Computed values

Q: What does DFT-r2SCAN give for LaGaOSe2 (Pbcm) (remark: doubtful)?
A: The harmonic average of the effective mass of holes over crystal directions is 0.513 m_0.

Task: estimate the r2SCAN+rVV10 result for trigonal NbMo<sub>2</sub>Se<sub>2</sub>Te<sub>4</sub> (#156) (pressurized to 1.5 GPa).
Answer: volume change -3.802 %

Task: estimate the DFT-PBEsol result for tetragonal ZnSnO<sub>2</sub> (#107) (remark: doubtful).
Answer: ε<sub>∞</sub> (isotropic average) 5.325 and orientationally averaged refractive index in the long-wavelength limit 2.308

Q: What does DFT-PBEsol give for cubic Cu<sub>3</sub>AuSn<sub>4</sub>Sb<sub>4</sub> (#215)?
A: The formation energy per atom is 0.02 eV per atom.

Task: estimate the MS0 result for orthorhombic BaAlGaPo<sub>4</sub> (#23).
Answer: computed band gap 0.53 eV

Task: estimate the HSE06+BSE result for rock-salt quicklime (#225) (-3% (111) biaxial strain, out-of-plane dimension fixed).
Answer: 589 nm refractive index with excitonic contributions included 2.061
Measurements on unstrained CaO (cubic, Fm-3m) find a refractive index of 1.837 (293 K).

Q: What does DFT-HSE06 give for wurtzite AlN (P63mc) (-0.8% biaxial strain in the (11-20) plane)?
A: The computed lowest direct band-gap energy E<sub>dir</sub> is 5.702 eV.
In the lab, unstrained AlN (wurtzite, P63mc) shows a band gap of 6.2 eV (298 K).

Q: What does AM05 give for orthorhombic Al<sub>4</sub>As<sub>3</sub>Bi (#38)?
A: The atomic volume is 25.1 Å^3/atom.

Task: estimate the DFT-PBEsol result for rhombohedral BaSrPdMg (#160) (remark: without LO-TO splitting).
Answer: highest Γ-point phonon frequency 260 cm⁻¹

Task: estimate the rVV10 result for VSn3Se8 (P2/m).
Answer: wavenumber of the lowest-lying optical phonon at the Brillouin zone centre (negative if imaginary) -104.5 cm⁻¹

Task: estimate the DFT-PBEsol result for Mg2Zn3Se5 (I-4m2).
Answer: bulk elastic modulus 57 GPa

Task: estimate the SevenNet-0 (machine-learned potential) result for orthorhombic Cu<sub>2</sub>MnSiSe<sub>4</sub> (#42).
Answer: arithmetic mean of the Voigt and Reuss shear moduli 15.64 GPa, Young's modulus (Voigt–Reuss–Hill average) 43.17 GPa, ω<sub>max</sub>(Γ) of the simulation cell 367.1 cm⁻¹, ν (Hill average) 0.381, longitudinal acoustic velocity (polycrystalline average) 4.050 km s⁻¹ and S-wave velocity of the polycrystalline material 1.778 km s⁻¹

Task: estimate the PBEsol+SOC result for tetragonal BaRaTe<sub>6</sub> (#81).
Answer: formation energy per atom -0.89 eV per atom

Q: What does PBE0 give for zinc-blende InSb (F-43m) (+2.4% uniaxial strain along [001], other dimensions held) (remark: doubtful: the run may have ended in a false, metastable or unconverged electronic or spin state)?
A: The computed band gap is 0.34 eV.
Experimentally, unstrained InSb (sphalerite, F-43m) has a band gap of 0.18 eV (at Γ).

Q: What does DFT (LDA) give for zinc-blende aluminum phosphide (#216)?
A: The ε<sub>s</sub> is 10.5.
Experiment gives it a static permittivity of 9.8 (zincblende).

Q: What does DFT-PBEsol give for tetragonal YIn<sub>2</sub>GaN<sub>4</sub> (#111) (remark: doubtful)?
A: The ε<sub>s</sub> is 13.0.

Q: What does r2SCAN+D4 give for rhombohedral CsRbAuCl (#160)?
A: The ε<sub>s</sub> is 5.5.

Q: What does DFT-HSE06 give for Ti3Au2NiGaAl2 (Amm2) (on the lattice of Ti3Rh2NiGaAl2)?
A: The computed band gap is 0.00 eV.

Q: What does DFT-PBEsol give for cubic Mg<sub>3</sub>Ca (#221) (at the lattice parameters of Mg<sub>3</sub>Y)?
A: The room-temperature resistivity is 7.4 micro-ohm cm.

Task: estimate the PET-OMat-S (machine-learned potential) result for tetragonal BeCuGe<sub>2</sub>As<sub>4</sub> (#121) (remark: without LO-TO splitting).
Answer: highest Γ-point phonon frequency 509 cm⁻¹

Task: estimate the DFT-r2SCAN result for tetragonal MoTi<sub>8</sub> (#139).
Answer: wavenumber of the lowest-lying optical phonon at the Brillouin zone centre (negative if imaginary) -104.0 cm⁻¹

Q: What does vdW-DF3-opt1 give for orthorhombic AuPd (#59)?
A: The computed band gap is 0.00 eV.

Task: estimate the DFT-PBEsol result for Si7C (P-4m2) (-1.6% biaxial strain in the (110) plane).
Answer: near-Fermi-level density of states (DOS, window half-width ≈ 0.2 eV) 0.063 states/eV per atom, strain energy 5.510 meV per atom and average in-plane stress (tensile positive) -3.213 GPa

Q: What does DFT-r2SCAN give for triclinic ordered ScTe<sub>0.5</sub>Se<sub>1.5</sub> (#1) (-1.5% (010) biaxial strain) (remark: without LO-TO splitting)?
A: The highest Γ-point phonon frequency is 287 cm⁻¹.